Within r2SCAN+U, TlCrF3 (space group P4/mbm) is found to have a hull distance of 32 meV/atom, a mass per unit volume of 6.77 g/cm3 and a SOC-corrected formation energy of -2.382 eV/atom. Ca₂ScAu₂ (space group P4/mbm, tetragonal) was studied in DFT (r2SCAN), where its reflectance trough wavelength equals 570 nm and its R_min at the reflectivity dip equals 61 %.